DFT results

Crystal, Symmetry, System, Functional, Result
BaSr2Y2Cu2PtO10, C2/m, -, r²SCAN+U, magnetic moment 0.00 μB per atom
Gd5Y3O12, I2_12_12_1, "temperature: 300, grain: 20, mass of: Gd, mass: 88.9", "Boltzmann equation in r²SCAN, with Gd's mass set to 88.9", "mean width of the phonons, as a share of their frequency, at 300 K by the Boltzmann equation in r2SCAN, with one element's mass changed 1.41 %; share of the lattice thermal conductivity that is tunnelling between modes at 300 K by the Boltzmann equation in r2SCAN, with one element's mass changed 7.60 %; share of the heat-carrying phonons' scattering that is by four-phonon collisions at 300 K by the Boltzmann equation in r2SCAN, with one element's mass changed 2.1 %; free path beyond which half of the heat is carried at 300 K by the Boltzmann equation in r2SCAN, with one element's mass changed 118.5 nm"